Compound	System	Method	Remark	Result
Pt(111) (clean surface)	surface Pt atom (bonded to 9 Pt, and to C and Ni of the adsorbate; 0.1 Å above the adsorbate-free surface's top heavy atom) beside the adsorbed product of the step Ni(CO)4 → Ni(CO)3* + CO*, 0.94 nm⁻² coverage	RPBE ΔSCF on r2SCAN+rVV10 geometries	its lab check passed, but had no case like this; the program warned about the relaxation's electronic state; the product may have lower forms	EB(Pt 4f7/2) (EF = 0, calibrated to one experimental line) 71.19 eV; binding energy offset of the platinum 4f7/2 photoemission peak from the substrate's own peak 0.13 eV
Mo(110) (clean surface)	Pt atom (bonded to 4 C, and to 4 Mo of the surface) of intact adsorbed Pt(MeCp)Me3, 0.89 nm⁻² coverage	r2SCAN ΔSCF on r2SCAN+rVV10 geometries	its lab check passed, but had no case like this; partly dissociated, with a bond stretched by over 18%; its calibration, in a metal, may not carry over; less sure for a transition metal in a compound	EB(Pt 4f7/2) (EF = 0, calibrated to one experimental line) 72.90 eV